formula  system  theory  remark  reactant complex energy with respect to the isolated molecule and the empty glass [eV]
amorphous Si36N22C28H54 (SiCN:H, [H] = 39 at.%)  reaction Si-H + NH3 → Si-NH2 + H2 of one molecule with one Si-H bond, one site selected for low TS energy, d(Si–H) = 1.49 Å, attacked Si with 1 H, 1 N and 2 C neighbors, leaving H with 1 Si  rev-vdW-DF2 on r2SCAN+rVV10 geometries  not checked against measurements; the glass is a bond-switching model  -0.55